gas-phase ion-pair formation e⁻ + Me2NNH2 → NMe2⁺ (rearranged) + NH2⁻ + e⁻, parent molecule: 1,1-dimethylhydrazine / PBE0-D3(BJ)//ωB97X-D3(BJ) (remark: not checked against measurements) / thermochemical reaction threshold ΔE(0 K) 7.83 eV
V_Si near the interface of HfO₂/SiO₂ on Si(110), 4.4 Å into the Si from interface 4, the lower (110) face of Si against SiO2, at a site bonded to 4 Si / r²SCAN (remark: one site in one model; one charge is only metastable; a nearby site is lower; a lower state of another sort isn't counted; a broken-symmetry spin state; the same calculation in HSE06 missed its lab check) / defect level (+1/0) above EV of silicon -0.08 eV
gas-phase abstraction Cu(P(CH3)3)(acac) + OH → Cu(CH3C(O)CHC(CH2)O)(P(CH3)3) + H2O, acac: acetylacetonate / r2SCAN-D4//ωB97X-D3(BJ) (remark: the same calculation in ωB97M-V missed its lab check on transition metals' reaction enthalpies) / ΔHr(T = 298 K) -106.9 kJ/mol
MgO (Fm-3m), Sc on Mg's site next to interstitial H, charge 0, C3v symmetry, local vibrational mode: the 2nd highest of 2, 2-fold degenerate / r²SCAN / harmonic frequency shift on replacing the defect's hydrogen with deuterium -447.2 cm^-1 / harmonic isotopic frequency ratio ω_H/ωD (D substituted for the H atom of the defect) 1.387
h-BN (P63/mmc), B on N's site next to N on B's site, at the measured lattice, charge -1, spin 1/2, about C1 symmetry, nucleus: N with 3 B at 1.43 to 1.47 Å, 2.6 Å from the atom with the most spin / HSE06 (remark: this charge is never the stable one) / nitrogen-14 hyperfine interaction tensor eigenvalue closest to zero -3.11 MHz / nitrogen-14 hyperfine interaction tensor eigenvalue with the middle absolute value -3.62 MHz / ¹⁴N HFC tensor principal value of greatest magnitude -4.76 MHz / core spin-polarisation contribution to the ¹⁴N Fermi contact term 0.90 MHz
adsorbed Sb monomer on clean θ-TaN(0001) (Ta-terminated), unreacted with the surface / GGA-PBEsol (remark: the same calculation in r2SCAN+rVV10 missed its lab check) / binding energy relative to the free atom (positive = bound) 5.30 eV
NH₂/NH-terminated β-Si₃N₄(0001) (6.0 NH₂/nm², 6.0 NH/nm²), etch step (*N)2(*NH)Si(CH3) + HF(g) + H2O(g) → (*N)2SiF(CH3)···*NH2 + H2O(g) (HF adding across the Si-N back bond (to *NH), with H2O as the proton's relay), 1.50 nm² cell / HSE06-D3(BJ)//r2SCAN+rVV10 (remark: r2SCAN+rVV10 missed its lab check on barriers; a proton is already shared or passed in the adsorbed state) / E_act (adsorbed reactants → TS) 1.41 eV
an intermediate of the gas-phase ligand exchange Ta((CH3)3CN)(N(CH3)2)3 + Al(CH3)2Cl → Ta((CH3)3CN)(N(CH3)2)2Cl + Al(N(CH3)2)(CH3)2, singlet, with both the old and the new bonds / ωB97M-V//ωB97X-D3(BJ) (remark: not checked against measurements) / ΔH(298 K) relative to separated reactants -146.3 kJ/mol
the reaction SiH3SiH2* → SiH3* + SiH2* on Si-terminated IrSi(011) (axes b < a < c) precovered with 10.2 F per nm², 1.57 nm² cell / r2SCAN+rVV10//rev-vdW-DF2 (remark: the same calculation in rev-vdW-DF2 missed its lab check on clean surfaces' barriers; the surface itself rearranges; the layer rearranges into a lower form than its reference; an adsorbed state may be short-lived; the layer has a lower arrangement that the search missed; counts from the reactant's rearranged layer; the top may be too high, as its layer is in a higher form than the reactant's; the search may have missed a lower arrangement of the layer; may include a further rebuilding of the surface; the barrier may be far too high, as the top wasn't joined to the reactant; no saddle, as the path falls straight to the products) / barrier along the proposed path, relative to the adsorbed reactant 1.56 eV
fluorinated m-HfO₂(-111), F areal density 18.3 × 10¹⁴ cm⁻², reaction Hf* + 4 F* + CF3COOH(g) → Hf vacancy + HfF3(CF3COO)(g) + HF(g) at a top Hf atom (originally bonded to 6 F; already out on the surface, 6.3 Å from its lattice site), in a rebuilt form of the surface, 1.31 nm² cell / rev-vdW-DF2//r2SCAN+rVV10 (remark: r2SCAN+rVV10 missed its lab check on which materials etch; the surface has many rebuilt forms, and lower ones may exist; the surface is metastable, as it has a lower form) / total reaction energy per atom removed 2.33 eV
SiH₂I₂ adsorption on the Ru/Si-terminated CsCl-type RuSi(110) surface bearing 12.3 F per nm², 0.97 nm² cell / rev-vdW-DF2 (remark: this method missed its lab check on clean surfaces; the surface itself rearranges; the layer rearranges into a lower form than its reference; an adsorbed state may be short-lived; it may split as it lands; the layer has a lower arrangement that the search missed; may include a further rebuilding of the surface; it binds differently on the clean surface) / ΔE_ads relative to the clean surface (positive = weaker adsorption) 1.24 eV
gas-phase ZnCl₂ + CH₃CH(CH₃)OH ⟶ Zn(CH₃CH(CH₃)O)Cl + HCl / collision-limit rate theory on CCSD(T)//ωB97X-D3(BJ) (remark: the same calculation in ωB97M-V missed its lab check on rates; no saddle was found, and the real rate may be far lower) / log10 of the upper-bound bimolecular rate constant in cm³/(molecule·s) at 100 °C (high-pressure limit) -21.1 / log10 of the upper-bound bimolecular rate constant in cm³/(molecule·s) at 200 °C (high-pressure limit) -18.8 / log10 of the upper-bound bimolecular rate constant in cm³/(molecule·s) at 300 °C (high-pressure limit) -17.2 / log10 of the upper-bound bimolecular rate constant in cm³/(molecule·s) at 400 °C (high-pressure limit) -16.1
breaking of the Ge-O bond in a cluster model of GeO₂, Ge(OGeH₃)₂(OH)-OGeH₃, on reaction with F⁻ in the aqueous phase, 3 further explicit waters, etchant at 1 mol/L, associative path / B3LYP-D4/C-PCM (remark: this method missed its lab check) / free-energy increase ΔG at 25 °C between the two states identified by ωB97M-V as setting the barrier 76.4 kJ/mol
AlNi (No. 221), under a constant hydrostatic tension of 2 GPa, in tension along [100], other stresses relaxed, stress and strain counted from the hydrostatic state / r²SCAN / H(ε = 1%) − H(ε = 0) in tension 0.4 meV per atom / H(ε = 2.5%) − H(ε = 0) in tension 2.2 meV per atom / H(ε = 5%) − H(ε = 0) in tension 8.1 meV per atom / H(ε = 7.5%) − H(ε = 0) in tension 16.9 meV per atom / H(ε = 10%) − H(ε = 0) in tension 27.9 meV per atom / H(ε = 12.5%) − H(ε = 0) in tension 40.5 meV per atom
a shorted capacitor of tetragonal (P4mm) PbZr0.5Ti0.5O3 (001) between Ni(001) electrodes, 16 cation planes thick, ending in (Zr,Ti)O2 below and PbO above, ordered alloy, fcc Ni strained to fit the film, single domain, polarized toward the top interface / r2SCAN+rVV10 (remark: not checked against measurements) / out-of-plane polarisation P⊥ (film-centre structure, zero field) 81.9 μC cm⁻² / D at the film center 81.1 μC cm⁻² / out-of-plane strain at the film centre with respect to bulk constrained to the same in-plane lattice -0.2 % / average out-of-plane polar cation–anion displacement in the bulk 0.42 Å
RuOF4 adsorbed on Ru(0001) precovered with 7.9 CO per nm², 1.02 nm² cell / rev-vdW-DF2 (remark: this method missed its lab check on clean surfaces) / adsorption energy (negative values indicate binding) -3.90 eV / ΔE_ads relative to the clean surface (positive = weaker adsorption) 0.71 eV
the reactant complex of the gas-phase ligand exchange MoCp2Cl2 + Al(CH3)3 → Mo(CH3)Cp2Cl + Al(CH3)2Cl, singlet / ωB97M-V//ωB97X-D3(BJ) (remark: not checked against measurements; spin-contaminated) / ΔH(298 K) relative to separated reactants -89.7 kJ/mol
amorphous Ga-Zn oxide (Ga:Zn = 1:1), Ga atom (with a share of the trapped electrons; neighbours O at 1.85, 1.96 and 2.31 Å; nearest metal Zn at 2.47 Å; 2.63 Å from the defect) at an O vacancy holding one H (charge -1; as H on metal; the missing O was bonded to 2 Ga and 1 Zn; nearest metals Ga at 1.9 Å, Zn at 2.1 Å, Ga at 2.6 Å, Zn at 3.0 Å and Zn at 3.1 Å) / LAK on r2SCAN geometries (remark: such values missed their lab check; a learned potential made the glass; metals trap two of the electrons) / ⁷¹Ga quadrupolar coupling constant C_Q -40.8 MHz / η (EFG) 0.83
AlN(10-10) surface with each top-layer Al capped by one OH and each top-layer N by one H, band of the N-H stretch of hydrogen-bonded NH bonded to three Al (one mode per cell) at the reacting site after the step O-H* + HfCl4 → O-HfCl3* + HCl, 0.9 nm² cell / GGA-PBEsol (remark: the product may have lower forms) / average interatomic distance in the bonds that stretch 1.046 Å
unsupported (001) nanosheet comprising 6 cationic layers of orthorhombic Pca21-ZrO₂, polar axis c, 1×2 cell, with 2 × (OH⁻ added on the positive face and H⁺ added on the negative face), doped with 1 Ce for Zr per 53 Å² cell, dopants in the outermost cation layer at the polarization's negative face / r2SCAN on r2SCAN+rVV10 geometries (remark: the same calculation in r2SCAN+rVV10 missed its lab check) / segregation energy of Ce from the film's middle, negative if favorable -0.643 eV per Ce
amorphous oxide with a metal composition of In:Ga:Zn = 1:1:2, O atom (neighbours Ga at 1.84 Å (which has 3 O), In at 2.09 Å (5 O), Zn at 2.16 Å (4 O), In at 2.39 Å (7 O); 2.54 Å from the defect) at an O vacancy holding one H (charge -1; as H on metal; the missing O was bonded to 1 In, 1 Ga and 1 Zn; nearest metals Ga at 1.7 Å, In at 2.2 Å, Zn at 2.4 Å, Zn at 3.1 Å and Zn at 3.2 Å) / LAK on r2SCAN geometries (remark: such values missed their lab check; a learned potential made the glass; it may ionize in a larger cell; metals trap two of the electrons, and in HSE06 such forms are almost never as stable as charge +1; the sign means little, as η is near 1) / ¹⁷O quadrupole coupling C_Q (eQV_zz/h) -3.22 MHz / η (EFG) 0.90
Si on C's site near the interface of SiO2 on the polar faces of 4H-SiC (model 3), 3.8 Å into the 4H-SiC from interface 1, the Si face, (0001), of 4H-SiC against SiO2, at a site bonded to 4 Si / HSE06 (remark: one site in one model; this method missed its lab check) / defect level (+1/0) above EV of 4H-SiC 0.28 eV / +1/0 transition level below the CBM of 4H-SiC 2.86 eV / thermodynamic charge-state transition energy (+1/0) measured from the valence band top of amorphous SiO₂ 2.75 eV / (+1/0) charge transition level below the CBM of amorphous SiO₂ 4.73 eV
Mg/Hf co-substituted wurtzite GaN with cation-site fractions of 16.7% Mg and 16.7% Hf, (0001) film at 0% biaxial strain, one quasi-random Ga32Mg8Hf8N48 cell / GGA-PBEsol (remark: not checked against measurements) / a-axis length 3.282 Å / c lattice parameter 5.218 Å
single F atom inserted into amorphous Ta₅₀C₂₅N₂₅, in one cell, at the highest saddle of the easiest endless path, with nearby atoms Ta 2.10, Ta 2.16, N 2.23, N 2.25, Ta 2.40, Ta 2.57 Å away, without zero-point energy / r²SCAN (remark: not checked against measurements; an unconverged hop may be higher; for H in metallic glasses such barriers are mostly above the measured ones; a learned potential made the glass) / per-atom permeation barrier relative to gaseous F₂ -1.01 eV
the gas-phase oxidative addition Cu(acac) + NH3 → CuH(acac)(NH2), acac: acetylacetonate / r2SCAN-D4//ωB97X-D3(BJ) (remark: the same calculation in ωB97M-V missed its lab check on transition metals' reaction enthalpies; a species has a lower, rearranged form; a species is a high-lying triplet, not what would really form) / ΔHr(T = 298 K) 140.2 kJ/mol
parallel GaSe bilayer along the AbbA BccB → AbbA CaaC sliding path, under a vertical pressure of 2 GPa, sites lettered from the bottom, anions in capitals / rev-vdW-DF2 (remark: not checked against measurements) / a (constrained to the monolayer lattice constant aML) 3.783 Å / change in the electrostatic potential discontinuity, top-side minus bottom-side vacuum 81.5 mV / switchable 2D sheet polarization (half the size of the change in dipole per area normal to the plane) 0.361 pC/m / monolayer 2D elastic constant C11 72.4 N/m / monolayer 2D elastic constant C12 16.2 N/m
aqueous cleavage of the Ti-N bond of Ti(NH2)3-NHTi(NH2)3 (a cluster model of a nitrogen-rich nitride of Ti) by HO2⁻ (keeping its O-O bond), 3 further explicit waters, etchant at 1 mol/L, a path on which the metal first binds the new group / r2SCAN-D4/SMD//B3LYP-D4 (remark: this method missed its lab check; includes the metal's uptake of water; the metal may hold too few waters; forms with a further bridge, which can be much lower, were left out) / ΔG_INT4 relative to infinitely separated reactants (bond unbroken, new group other than water bound to the metal), 25 °C -422.8 kJ/mol / ΔG‡ of TS4 (Ti–N bond scission) measured from the separated reactants at 25 °C -384.4 kJ/mol / G(product complex) − G(separated reactants) at 25 °C -409.8 kJ/mol
W on Ga's site with added H near the interface of amorphous Al2O3 on β-Ga2O3(-201), 7.0 Å into the β-Ga2O3 from interface 1 / HSE06 (remark: one site in one model; this method missed its lab check) / 183W isotropic hyperfine interaction at the main spin-bearing atom, charge state 0 -159.4 MHz
a (001) superlattice of perovskite BaTiO3 and BaSnO3, 3 and 1 cation planes in turn, stress-free, space group Amm2, pseudocubic axes a ≤ b / r2SCAN+rVV10 (remark: this method missed its lab check; the cell is polar, so this may be a frozen ferroelectric's response) / soft-mode frequency ωs in the a direction 172 cm^-1 / frequency of the soft mode polarized along b 172 cm^-1 / soft-mode frequency ωs in the c direction 159 cm^-1 / soft-mode share of the a-axis lattice permittivity 0.13 / soft-mode share of the b-axis lattice permittivity 0.13 / soft-mode fraction of the ionic dielectric constant along c 0.18
zinc-blende Si₀.₅Ge₀.₅ (No. 216), defect pair of an O interstitial and a Sb atom occupying a Si lattice site (Oᵢ–Sb(Si)), an ordered alloy, charge -1, atom: O with 2 Si at 1.75 to 1.76 Å, part of the defect / HSE06 ΔSCF on r2SCAN geometries (remark: such values missed their lab check; one k-point can split like atoms by about 0.3 eV) / ΔEB(O 1s) relative to O_i (q = 0) -1.03 eV
gaseous SbMe2(NEtMe), name: (ethylmethylamido)dimethylantimony / G0W0@ωB97X-D3(BJ)//ωB97X-D3(BJ) (remark: not checked against measurements) / ionisation energy of occupied level 8, counted from the highest, degenerate levels grouped 14.1 eV / ionisation energy of occupied level 9, counted from the highest, degenerate levels grouped 14.3 eV / ionisation energy of occupied level 10, counted from the highest, degenerate levels grouped 14.8 eV / ionisation energy of occupied level 11, counted from the highest, degenerate levels grouped 15.4 eV / ionisation energy of occupied level 12, counted from the highest, degenerate levels grouped 15.5 eV / ionisation energy of occupied level 13, counted from the highest, degenerate levels grouped 17.0 eV
ordered Ga₀.₇₅Al₀.₂₅P (No. 215), Ti atom occupying an Al lattice site (TiAl), an ordered alloy, with the pure elements as reservoirs / rev-vdW-DF2 with HSE06 band edges (remark: not checked against measurements) / formation energy for EF in the middle of the band gap 1.20 eV / lowest-formation-energy charge state at midgap 0.00 e